Simulation summary

Within r2SCAN+rVV10, monoclinic Rb₂YPaTe₄ in P2/m is found to have a computed band gap with spin-orbit coupling of 0.00 eV. Within r2SCAN+rVV10, orthorhombic NaPaNpSe₄ in Imma is found to have a mean Bader basin volume (Na) of 10.9 Å³, a mean Bader basin volume (Pa) of 21.8 Å³, a mean Bader basin volume (Np) of 22.3 Å³ and a mean Bader basin volume (Se) of 41.1 Å³. orthorhombic ordered Cs₀.₇₅K₀.₂₅I in Cmmm was studied in r2SCAN+rVV10, where its mean Bader basin volume (Cs) equals 41.8 Å³, its mean Bader basin volume (K) equals 24.9 Å³ and its mean Bader basin volume (I) equals 64.4 Å³. V₄AlC₃ MAX phase in P6₃/mmc was studied in r2SCAN, where its interband ε2 (0.5 eV) equals 24, its interband ε2 (0.75 eV) equals 20, its interband ε2 (1 eV) equals 30, its interband ε2 (1.25 eV) equals 42, its interband ε2 (1.5 eV) equals 44 and its interband ε2 (2 eV) equals 22.